compound & system & theory & remark & equilibrium trap charge state with the Fermi level at Ev of In0.5Ga0.5As [e] & equilibrium charge state with EF at the conduction band edge of In0.5Ga0.5As [e] \\
\hline
threefold-coordinated As with a dangling bond (bonded to one Al, one Ga and one In) near the interface of Al2O3 on As-terminated (001) In0.5Ga0.5As & 1.1 Å below the upper Al2O3/As-terminated In0.5Ga0.5As(001) interface (interface 1), in the In0.5Ga0.5As & HISS & one site in one model; shallow levels aren't counted & 1 & -1 \\